tetragonal Cs$_4$CaF$_5$ (space group I4/m), neutral Ca interstitial (Ca$_\text{i}$), 30-atom cell, from the pure elements
functional: LDA
remark: doubtful: it includes the strain energy of another functional's geometry
defect formation enthalpy ΔH$_f$: 1.79 eV

tetragonal Cs$_2$Sr$_2$PAs (space group P4mm), neutral Sr-site vacancy (VSr), 24-atom cell, from the pure elements
functional: LDA
remark: doubtful: it includes the strain energy of another functional's geometry
defect formation enthalpy ΔH$_f$: 4.23 eV

monoclinic Li$_2$MnTeO$_6$ (space group C2), neutral H interstitial (H$_\text{i}$), 30-atom cell, from the pure elements
functional: r2SCAN
defect formation enthalpy ΔH$_f$: -0.43 eV

triclinic CaPdGa$_{11}$ (space group P-1), neutral Ga-site vacancy (VGa) (12-fold site), 26-atom cell, from the pure elements
functional: MACE-MPA-0 (machine-learned potential)
defect formation enthalpy ΔH$_f$: -0.05 eV